DFT results

LiBeVO4 (R3) | r2SCAN | density: 2.84 g/cm³ | energy above competing phases: -12 meV/atom | cohesive energy: 5.73 eV/atom
orthorhombic GeSi2Te4SeS (I2_12_12_1) | r²SCAN+rVV10 | density: 4.60 g/cm³ | energy above competing phases: 39 meV/atom | cohesive energy: 3.47 eV/atom
orthorhombic thorium ditelluride (Pnma) | r²SCAN+D4 | density: 8.53 g/cm³ | energy above competing phases: -44 meV/atom
tetragonal Ga5Cd2Cu4Na (P4/mbm) | r2SCAN | density: 7.31 g/cm³ | energy above competing phases: 99 meV/atom | cohesive energy: 2.78 eV/atom | states at Fermi level: 0.26 per eV per atom